DFT results

- ordered Hf₁.₈₇₅Zr₀.₁₂₅CN in P1: r2SCAN meta-GGA net moment 0.0 μB per atom